First-principles data

HfTaNb4N6 in P-6m2 / PET-OMat-S (machine-learned potential) / ΔH_f -1.2 eV/atom
ordered PbS0.2Se0.4Te0.4 in C2/m / PET-MAD-S 1.6 (machine-learned potential) (remark: without LO-TO splitting) / top zone-centre optical mode 199 cm^-1
CsRb2Cr3Se6 in Cm / r2SCAN / magnetic moment per atom 0.8 Bohr magnetons per atom
Cd5HgTe6 in P31m / MVS / electron effective mass m* 0.16 m_0
Sr2PdCuAs2 in P-6m2, neutral Cu-on-Pd antisite, 24-atom cell / PBEsol / D(E) averaged from about 0.4 eV below to about 0.4 eV above E_F 0.195 states/eV per atom
cubic LaMn7O12, neutral vacant oxygen site (Va_O), supercell size: 40 atoms, reference: pure elements / HSE06 (remark: doubtful: it includes the strain energy of another functional's geometry) / E_form 2.3 eV
CaFeIrP2 in I-4m2, neutral Ir vacancy, 25-atom cell, from the pure elements / LDA (remark: doubtful: it includes the strain energy of another functional's geometry) / E_form 1.0 eV
ZrCuGa in P-6m2 / PBEsol / computed band gap 0.0 eV
Ca3Pt2Au in Cmmm, (100) facet, slab thickness = 7.4 Å / AM05 (remark: doubtful: it includes the strain energy of another functional's geometry) / γ_surf 0.9 J/m2
ordered Ta0.5Nb2.5W in I4/mmm / SG4 / D(E) averaged from about 0.2 eV below to about 0.2 eV above E_F 1.103 states/eV per atom
Sr2CN2F2 in P-3m1, sulfur replacing fluorine (S_F), substituted fraction x = 1/8 / HLE17 / total spin magnetic moment of the cell 1.016 Bohr magnetons / highest spin magnetic moment among all atomic sites 0.394 Bohr magnetons
In5NP4 in I-4, Si substituting for P, 1 in 16 / r2SCAN+rVV10 / computed largest gap near E_F 0.429 eV / computed occupied-unoccupied gap 0.000 eV
WCo3, slab cut parallel to the (100) plane, approximately 8 Å in thickness, {0001}-oriented with respect to the parent hexagonal axes / r2SCAN (remark: doubtful) / work function 5.0 eV
Ag3SbF12 in P-1, neutral vacant fluorine site (Va_F) (site 2 of 6), 32 atoms/cell / HSE06 / computed largest gap near E_F 0.838 eV / computed occupied-unoccupied gap 0.247 eV / highest spin magnetic moment among all atomic sites 0.644 Bohr magnetons
CaTl3 in Pm-3m, neutral vacant thallium site (Va_Tl), 32 atoms/cell / LDA (remark: doubtful) / D(E) averaged from about 0.4 eV below to about 0.4 eV above E_F 0.613 states/eV per atom
Ti4N in Pm-3m, neutral vacant nitrogen site (Va_N), 35 atoms/cell / PBEsol / D(E) averaged from about 0.4 eV below to about 0.4 eV above E_F 1.032 states/eV per atom